- ZnCd4MgTe6 (P3m1): PBEsol B0 41 GPa
- HfMgN2 (R-3m), uniaxial strain ∥ [0001]: -1.5%: rVV10 volume per atom 11 Å³/atom